Q: What does rev-vdW-DF2 give for ring-closed C(CH(CH₃)₂)CH₂CH₂CH(CH₃)CH₂CH₂ adsorbed on ruthenium (101̄5)?
A: The net Bader charge on the adsorbate is -0.12 e, the work function change on adsorption (one adsorbate per 1.69 nm²) is -0.66 eV and the highest harmonic wavenumber of the adsorbate is 3005 cm-1.

Task: estimate the optB88-vdW//r²SCAN+rVV10 result for the reaction [C2H6N]* + HfI4 → I* + [C2H6N]HfI3 at a full inhibitor layer of bis(dimethylamino)dimethylsilane (bound by SiMe2(NMe2)2 → SiC4H12N* + C2H6N*; 1.3 per nm²) on bare W(110) surface (supercell area of 1.48 nm²) (remark: not checked against measurements).
Answer: reaction energy (from the separated reactants to the adsorbed products) -1.47 eV and reaction energy (from the separated reactants to the separated products) -0.53 eV

Q: What does HSE06 on r²SCAN geometries give for a Zn atom (bonded to 4 O; 3.78 Å from the defect) at interstitial H (charge -1; as H on metal; nearest metals Zn at 1.7 Å, Ga at 1.8 Å, Zn at 2.7 Å, Ga at 2.9 Å and Zn at 3.0 Å) in amorphous InGaZnO4 (remark: such values missed their lab check; a learned potential made the glass; usually not the lowest form at this charge)?
A: The quadrupole coupling C_Q of ⁶⁷Zn is -21.0 MHz.

Task: estimate the PBE0-D3(BJ)//ωB97X-D3(BJ) result for the gas-phase dissociative ionization e⁻ + TaCl(OMe) → TaCl⁺ + OCH3 + 2 e⁻ (remark: not checked against measurements; a ground state's spin is unsure).
Answer: thermochemical threshold energy at 0 K 12.62 eV

Q: What does r²SCAN ΔSCF on r²SCAN+rVV10 geometries give for an O atom (in C4H11O3Si; bonded to H and Si; accepting an H bond from O) of the adsorbed product of the step O-Si(OEt)3* + H2O → O-Si(OH)(OEt)2* + EtOH (earlier: Si(OEt)4 binds at O-H and loses OEt as EtOH) on OH-terminated α-cristobalite SiO₂(101) bearing 4.9 single Si–OH groups per square nanometer (at a coverage of 0.61/nm²) (remark: not checked against measurements; the product may have lower forms)?
A: The core-level O 1s binding-energy shift (relative to O bonded to 2 H in gaseous H2O) is -1.05 eV, the initial-state part of the O 1s shift (relative to O bonded to 2 H in gaseous H2O) is 0.99 eV and the final-state (screening) part of the O 1s shift (relative to O bonded to 2 H in gaseous H2O) is -2.04 eV.

Task: estimate the DFT-r2SCAN result for an O vacancy (charge +1; the missing O was bonded to 1 Ga and 3 Zn; nearest metals Ga at 1.7 Å, Zn at 2.1 Å, Zn at 2.4 Å, Zn at 2.7 Å and Zn at 3.3 Å) in amorphous 1:3:6 indium-gallium-zinc oxide (remark: not checked against measurements; a learned potential made the glass; this form is never the stable one in HSE06).
Answer: standard deviation of the whole ESR pattern from In, Ga and H hyperfine splittings 112.0 mT, standard deviation of the whole ESR pattern from In, Ga and H hyperfine splittings (without the nucleus that adds most) 15.6 mT and participation ratio of the spin (as a share of a cell of about 150 atoms) 0.040

Task: estimate the r²SCAN+rVV10 result for Co substitutional at the Mo site of freestanding single-layer 2H-MoSe₂ (remark: such values missed their lab check).
Answer: transition level above valence band (+2/+1) -0.58 eV, transition level below conduction band (+2/+1) 2.15 eV, transition level relative to the vacuum level (+2/+1) -6.16 eV, transition level above valence band (+1/0) 0.30 eV, transition level below conduction band (+1/0) 1.27 eV and transition level relative to the vacuum level (+1/0) -5.28 eV

Q: What does DFT-PBEsol give for wurtzite AlN alloyed with Lu at 16.7% of the cation sites ((0001) layer biaxially strained by +3%, one Al₄₀Lu₈N₄₈ quasirandom cell, no configurational averaging) (remark: the same calculation in r2SCAN+rVV10 missed its lab check)?
A: The optical permittivity perpendicular to c is 5.10 and the optical permittivity along c is 5.35.

Q: What does r²SCAN+rVV10 give for a C atom (bonded to 2 H, N and C; one of 2 alike) of intact adsorbed SiH3(NEt2) on bare Si(100), with buckled dimers (p(2×2)) (coverage 0.85 per nm²) (remark: at best metastable, as a reacted form is lower)?
A: The bond length C-H is 1.09 Å, the bond length C-N is 1.51 Å, the bond length C-C is 1.52 Å and the height above the adsorbate-free surface's top heavy atom is 2.3 Å.

Task: estimate the RPBE//rev-vdW-DF2 result for the reaction 3/2 NiAl(s) + Ni(CH2CHCH2)Cp(g) → 1/2 Ni5Al3(s) + 11/2 C(s) + 5/2 CH4(g) (remark: this method missed its lab check, putting depositions too far uphill).
Answer: electronic reaction energy -3.86 eV, reaction free energy with each gas at 1 bar (200 °C) -4.56 eV, reaction free energy with each gas at 1 bar (300 °C) -4.69 eV and reaction free energy with each gas at 1 bar (400 °C) -4.82 eV

Task: estimate the scalar-relativistic CCSD(T) result for the carbon–osmium neutral-atom pair in isolation (pair energy minus the sum of the isolated-atom energies, lowest state found) (remark: not checked against measurements).
Answer: interaction energy (0.2 Å apart) 7202.4 eV, interaction energy (0.25 Å apart) 4405.8 eV, interaction energy (0.3 Å apart) 2877.4 eV, interaction energy (0.35 Å apart) 1939.2 eV, interaction energy (0.4 Å apart) 1339.7 eV and interaction energy (0.45 Å apart) 950.8 eV

Task: estimate the RPBE result for Ir (space group Fm3̄m) (under [211] uniaxial tensile stress).
Answer: true tensile stress (at 1% tensile strain) 5.23 GPa, true tensile stress (at 2.5% tensile strain) 12.3 GPa and true tensile stress (at 5% tensile strain) 22.1 GPa

Q: What does transition-state theory on optB88-vdW//r²SCAN+rVV10 give for MoCl5 adsorbed on a full inhibitor layer of pivalic acid (bound by tBuCOOH + OH* → C5H9O2* + H2O; 3.6 per nm²) on amorphous Al2O3 with 7.2 OH per nm² (1.11 nm² cell, gas at 10 Pa) (remark: not checked against measurements; one patch of a glass that a learned potential made; the slab has a lower form; with estimated vibrations)?
A: The log10 of the equilibrium fractional coverage by the intact molecule, ignoring reactions (400 °C) is -9.3.

Q: What does optB88-vdW//rev-vdW-DF2 give for MoO₂Cl₂* → MoOCl₂* + O* on Si-terminated tetragonal MoSi₂(112) with 7.3 O/nm² preadsorbed (A = 1.24 nm²) (remark: the same calculation in rev-vdW-DF2 missed its lab check on clean surfaces' barriers; the surface itself rearranges; an adsorbed state may be short-lived; it may split as it lands; the layer has a lower arrangement that the search missed; may include a further rebuilding of the surface; only an estimate, as no saddle converged)?
A: The activation barrier from the adsorbed reactant is 0.19 eV.

Q: What does DFT-r2SCAN give for InGaZnO₄ in the R3m structure with 11.1% Si occupancy of the Zn positions (dopant density 1.4×10²¹ cm⁻³) (crystal with separate Ga and Zn layers, neutral dopants in a periodic supercell, undoped r2SCAN lattice parameters, without SOC) (remark: not checked against measurements)?
A: The calculated band gap of the undoped host is 1.749 eV.

Task: estimate the DFT-r2SCAN result for a single F atom inserted into amorphous Ta₄N₅ (in one cell, at the highest saddle of the easiest endless path, with nearby atoms Ta 2.01, Ta 2.09, N 2.18, Ta 2.31 Å away, without zero-point energy) (remark: not checked against measurements; an unconverged hop may be higher; for H in metallic glasses such barriers are mostly above the measured ones; a learned potential made the glass).
Answer: activation energy of permeation (per atom, from F2 gas) -1.58 eV

Q: What does ωB97M-V//ωB97X-D3(BJ) give for loss of OH from gas-phase WF(OH)⁺ to form WF⁺ (remark: not checked against measurements)?
A: The dissociation energy at 0 K is 5.70 eV.

Q: What does B2GP-PLYP-D3(BJ)//ωB97X-D3(BJ) give for the H⁻/GeH₂(thf) DEA channel (gas phase, GeH(thf) as the neutral fragment) (thf: tetrahydrofuran) (remark: not checked against measurements)?
A: The thermochemical threshold energy at 0 K is 2.43 eV.

Task: estimate the ωB97M-V//PBE0-D3(BJ) result for the gas-phase reaction Sc(iBu)3 → ScH(iBu)2 + Me2C=CH2 (remark: not checked against measurements; the saddle lies below the separated products).
Answer: activation enthalpy at 298 K (one step) 64.9 kJ/mol, Gibbs energy of activation at 298 K and 1 bar (one step) 66 kJ/mol, Gibbs energy of activation at 500 K and 1 bar (one step) 67 kJ/mol and Gibbs energy of activation at 700 K and 1 bar (one step) 67 kJ/mol

Task: estimate the r²SCAN-D4/SMD//B3LYP-D4 result for neutral Si–N hydrolysis of Si(NH₂)F₂-N(SiH₃)₂ (Si3N4 cluster model) in water (extra explicit H2O: 3, medium: pure water, mechanism: associative) (remark: this method missed its lab check; the change with temperature is unreliable; probably overstates the barrier, as another protonated group would leave first; ωB97M-V's Si-N barriers are far below those from measured etch rates).
Answer: log10 of the Eyring rate per bond in s⁻¹ (80 °C, in pure water) 6.7 and log10 of the Eyring rate per bond in s⁻¹ (160 °C, in pure water) 6.3

Task: estimate the DFT-r2SCAN result for AlAs (space group F-43m) (in shear on (111) along [1-10], other stresses relaxed).
Answer: strain energy (at 21% shear strain) 105.2 meV/atom, strain energy (at 24.5% shear strain) 139.1 meV/atom, strain energy (at 28% shear strain) 176.2 meV/atom, strain energy (at 31.5% shear strain) 215.3 meV/atom, strain energy (at 35% shear strain) 255.4 meV/atom and strain energy (at 38.5% shear strain) 294.7 meV/atom

Task: estimate the rev-vdW-DF2 result for 2L In₂S₃ (α-In₂Se₃ type, fourfold sides outward, AbBcA BaCcB) (planes listed from the bottom, A/B/C for anions, doped via symmetric top and back gates, Fermi-Dirac smearing of 300 K, coordinates frozen, lower vacuum potential subtracted from upper, both extrapolated to halfway between the outermost atoms) (remark: the same calculation in r2SCAN+rVV10 missed its lab check).
Answer: electrostatic potential step with 3×10¹³ holes per cm² 8.4 mV, electrostatic potential step with 1×10¹³ holes per cm² 9.9 mV, electrostatic potential step with 0.3×10¹³ holes per cm² 10.6 mV, electrostatic potential step with no carriers 10.9 mV, electrostatic potential step with 0.3×10¹³ electrons per cm² 10.5 mV and electrostatic potential step with 1×10¹³ electrons per cm² 9.7 mV

Q: What does scalar-relativistic r²SCAN give for the boron–thallium neutral-atom pair in isolation (energies in the center-of-mass system, collision at zero impact parameter, lowest state found) (remark: not checked against measurements)?
A: The distance of closest approach (at 300 eV) is 0.648 Å, the distance of closest approach (at 1000 eV) is 0.4346 Å and the distance of closest approach (at 3000 eV) is 0.2837 Å.

Task: estimate the harmonic transition-state theory on r²SCAN+rVV10//rev-vdW-DF2 result for AlH₂(Me-amd)* decomposition to AlH₂* and Me-amd* over Al/Ir-terminated IrAl(110) (Me-amd: N,N'-dimethylacetamidinate) (remark: the same calculation in rev-vdW-DF2 missed its lab check on barriers; a bond is so stretched that an adsorbate may be little more than its pieces; the barrier may be far too high, as the path may not begin at the reactant's lowest pose; DFT didn't follow the whole path).
Answer: log10 of the forward rate constant in s⁻¹ (200 °C) -11.2, log10 of the forward rate constant in s⁻¹ (300 °C) -7.5, log10 of the forward rate constant in s⁻¹ (400 °C) -4.9 and log10 of the backward rate constant in s⁻¹ (300 °C, per site at unit coverages) 3.2